Computed values

Within r²SCAN, Mo interstitial migration in zinc blende GaP (path: the lowest for long-range travel, charge 0) (remark: a change of spin could lower the barrier; not checked against measurements) is found to have a migration barrier at a hydrostatic volume change of -1.5% of 1.841 eV, a migration barrier at a hydrostatic volume change of +1.5% of 1.561 eV, a migration barrier at -2% biaxial strain in the (001) plane in the most favourable orientation of 1.816 eV, a migration barrier at +2% biaxial strain in the (001) plane in the most favourable orientation of 1.423 eV, a migration barrier at -1% strain under uniaxial stress along [110] in the most favourable orientation of 1.697 eV and a migration barrier at +1% strain under uniaxial stress along [110] in the most favourable orientation of 1.610 eV.